First-principles data

α-quartz SiO2(0001) (9.7 geminal silanols nm⁻²), band of the Si-O stretch of OH bonded to Hf and Si (one mode per cell) at the reacting site after the step O-H* + HfCl4 → O-HfCl3* + HCl, simulation cell of 1.4 nm²
functional: r2SCAN+rVV10
remark: not checked against measurements; the product may have lower forms; less sure, as it couples to atoms that were held
infrared intensity (per cell, field normal to the surface): 41 km/mol

carbon (C) (space group Fd-3m), (111) cleavage with H occupying interstitial sites on the fracture plane, 9.12 H atoms/nm² (1 per 2 primitive surface cells), charge-neutral supercell, cleaved between atomic layers 1.54 Å apart
functional: DFT (r2SCAN)
remark: not checked against measurements; may depend on the slab's thickness; the guests' form in the crystal is probably only metastable; less certain, as the guest may lift the face's reconstruction
change in the relaxed work of separation per H atom (its segregation energy from the crystal to the new surface, negative if it embrittles): -5.05 eV
relative change in the relaxed work of separation (from the pure crystal's): -95.6 %
relaxed work of separation (both faces together): 0.337 J/m²

pristine MgO(100), surface Mg atom (bonded to 4 O, and to 2 F of the adsorbate; level with the adsorbate-free surface's top heavy atom) beside the adsorbed product of the step WF6 → WF5* + F*, coverage 0.71 × 10¹⁴ cm⁻²
functional: r2SCAN ΔSCF on r2SCAN+rVV10 geometries
remark: its lab check passed, but had no case like this; the product may have lower forms
core-level Mg 2p3/2 binding-energy shift (relative to the substrate's own line): 0.64 eV
initial-state part of the Mg 2p3/2 shift (relative to the substrate's own line): 0.36 eV
final-state (screening) part of the Mg 2p3/2 shift (relative to the substrate's own line): 0.28 eV

bare hexagonal La2O3(0001), surface O atom (bonded to 4 La; 0.7 Å below the adsorbate-free surface's top heavy atom) beside intact adsorbed aniline, coverage 0.83 per nm²
functional: r2SCAN ΔSCF on r2SCAN+rVV10 geometries
remark: its lab check passed, but had no case like this; the substrate's O line converged slowly; a little less sure, as it converged slowly
core-level O 1s binding-energy shift (relative to the substrate's own line): -0.17 eV
final-state (screening) part of the O 1s shift (relative to the substrate's own line): 0.06 eV

gaseous InMe2(CF3), name: dimethyl(trifluoromethyl)indium
functional: G0W0@ωB97X-D3(BJ)//ωB97X-D3(BJ)
remark: not checked against measurements
binding energy of occupied level 2 (counted from the highest, with levels of like energy grouped): 10.2 eV
binding energy of occupied level 3 (counted from the highest, with levels of like energy grouped): 13.5 eV
binding energy of occupied level 4 (counted from the highest, with levels of like energy grouped): 14.2 eV
binding energy of occupied level 5 (counted from the highest, with levels of like energy grouped): 14.3 eV
binding energy of occupied level 6 (counted from the highest, with levels of like energy grouped): 14.4 eV
binding energy of occupied level 7 (counted from the highest, with levels of like energy grouped): 14.9 eV

alpha-aluminium oxide (space group R-3c), Mg at the Al position neighboring Zr at the Al position (Mg_Al–Zr_Al), charge -1, spin 1/2, about C1 symmetry, nucleus: Al with 6 O at 1.78 to 2.00 Å, 3.62 Å from the atom with the most spin
functional: hybrid DFT (HSE06)
quadrupole coupling eQVzz/h of ²⁷Al: -6.60 MHz
field-gradient asymmetry η: 0.36
net spin on the atom (in its Voronoi cell): 0.004 electrons
net s spin on the atom (in its PAW sphere): 0.003 electrons
net p spin on the atom (in its PAW sphere): 0.002 electrons
net d spin on the atom (in its PAW sphere): 0.001 electrons

adsorbed Zn(C2H5)2 on Rh(111) bearing 1.3 preadsorbed 1,1,1,5,5,5-hexafluoroacetylacetonate (hfac) groups per nm², 1.57 nm² cell, hfac: hexafluoroacetylacetonate
functional: optB88-vdW//rev-vdW-DF2
remark: the same calculation in rev-vdW-DF2 missed its lab check on clean surfaces; an adsorbed state may be short-lived; it may split as it lands
adsorption energy (negative if bound): -1.32 eV

O vacancy near the interface of nitrided SiO2 on 4H-SiC(11-20), 2.6 Å deep in the a-SiO2 layer measured from interface 1, bonded to 2 Si
functional: TASK
remark: one site in one model; one charge is only metastable; its rebonding leaves an atom further out short of a bond; not converged with the cell's size; the same calculation in HSE06 missed its lab check
transition level above valence band of 4H-SiC (+2/0): -0.65 eV